ordered AgI0.25Br0.75 (Pm-3m) by DFT (PBEsol) -> highest zone-centre vibration of the computed cell 131.4 cm⁻¹, energy of mixing from AgBr and AgI in the Fm-3m structure 3.800 meV/atom
Ti2ZrN3 (P-3m1), Nb-on-Ti substitution (Nb_Ti), site fraction 1/8 by DFT (PBE) -> substitution energy 1.27 eV
MoTiN2 (P-3m1), C-on-N substitution (C_N), site fraction 1/18 by DFT (PBEsol) -> lattice constant a 2.840 Å, lattice constant c 5.529 Å, mean distance from the doped site to its 6 nearest neighbours 2.145 Å, change in volume per atom 0.447 %
Ni2FeC (Cc) by DFT (PBE) (remark: doubtful: it includes the strain energy of another functional's geometry) -> energy of mixing from Ni3C and Fe3C in the R-3c structure 19.61 meV/atom